First-principles data

We ran r2SCAN+D3(BJ) on ordered W0.5Mo0.5S0.5Se1.5 (P21/m) and found that its shortest distance from Mo to its first shell of neighbours is 2.412 Å and its longest distance from Mo to its first shell of neighbours is 2.538 Å.
We ran r2SCAN+D3(BJ) on Nb2Mo3Se10 (Cm) and found that its shortest distance from Mo to its first shell of neighbours is 2.517 Å and its longest distance from Mo to its first shell of neighbours is 2.555 Å.
When MoSr3O6 (C2/m) is calculated with HSE06, the shortest distance from Mo to its first shell of neighbours is 1.914 Å and the longest distance from Mo to its first shell of neighbours is 1.915 Å.
We ran r²SCAN on Co3Ru7Mo2 (Pm) and found that its shortest distance from Mo to its first shell of neighbours is 2.584 Å and its longest distance from Mo to its first shell of neighbours is 2.699 Å.
We ran r²SCAN on Mo12AlTi (P2/m) and found that its shortest distance from Mo to its first shell of neighbours is 2.647 Å and its longest distance from Mo to its first shell of neighbours is 3.172 Å.